Calculated properties

According to MS-B86bl, CoNi₂Hg in P4/mmm (on the lattice of CoNi2Zn) has a density of states within about 0.2 eV of the Fermi level of 0.701 states/eV per atom, a mean Fermi velocity of 3.639 10⁵ m/s, a spin polarisation near the Fermi level of -57.47 % and a largest spin moment on one atom of 1.835 μB.
According to optB88-vdW, W4Ni in I4/m (-3% biaxial strain in the (001) plane) has a density of states within about 0.2 eV of the Fermi level of 0.818 states/eV per atom.
According to MS2, TiPt₅P in P4/mmm (+1% biaxial strain in the (001) plane) has a density of states within about 0.2 eV of the Fermi level of 0.599 states/eV per atom.
At the PET-OMat-S (machine-learned potential) level, Mg₂LuAu₂Ga₂ in R3̄m shows a lowest optical phonon at the zone centre (negative if imaginary) of 59.93 cm⁻¹.
According to r2SCAN, RbFeF₆ in R3̄m (on the lattice of RbRuF6) has a shear modulus (Hill average) of 6.24 GPa, a Young's modulus (Hill average) of 16.07 GPa, an elastic constant C11 of 25.30 GPa, an elastic constant C12 of 9.23 GPa, an elastic constant C13 of 3.79 GPa and an elastic constant C33 of 28.89 GPa.
At the r²SCAN+rVV10 level, ZrTiSSe₃ in Pm (remark: doubtful: the gap is so narrow that the bands may be crossed or inverted) shows a theoretical band gap of 0.06 eV.
At the RPA@PBEsol level, VMn₂ in I4/mmm (remark: doubtful: it includes the strain energy of another functional's geometry) shows a formation energy of -0.11 eV/atom.
At the PBEsol level, HgMn₃Se₃Te in P3m1 (spins ferromagnetic) shows a volume of 26.8 Å³/atom.
When unstrained Ir3Fe (chengdeite, Pm-3m) is measured, the density is 19.3 g/cm³ (X-ray density). According to PBEsol, Ir₃Fe in Cmcm (+2% biaxial strain in the (001) plane) has a lattice constant a of 5.487 Å, a lattice constant b of 9.483 Å, a lattice constant c of 4.210 Å, a density of 19.18 g/cm³, a mean distance to the nearest neighbour of 2.611 Å and a shortest distance from Ir to its first shell of neighbours of 2.610 Å.
At the r²SCAN+rVV10 level, IrPbTe₄ in P2/m shows a mean distance from the Pb site to its 6 nearest neighbours of 3.087 Å.
At the r²SCAN0 level, Ga2TeSe in P-6m2 (remark: doubtful: it includes the strain energy of another functional's geometry) shows an energy relative to the P63mc order of -0.023 meV/atom.
At the r²SCAN-L level, Co₂Pt₅Ni₃ in C2/m (-0.8% biaxial strain in the (001) plane) shows a theoretical band gap of 0.00 eV.